Simulation summary

* gas-phase protolysis Ru(Me-amd)2(CO)2 + N2H4 → Ru(Me-amd)(NH2NH)(CO)2 + HMe-amd, HMe-amd: N,N'-dimethylacetamidine, Me-amd: N,N'-dimethylacetamidinate: ωB97X-D3(BJ) length of the reacting Ru–N bond in the first reactant 2.09 Å, Mayer's bond order for the reacting ruthenium-nitrogen bond in the first-listed reactant 1.02, Hirshfeld charge of Ru in the first reactant 0.42 e, d(H–N) of the reacting bond in the second reactant 1.02 Å, Mayer bond order of the reacting H-N bond in the second reactant 0.99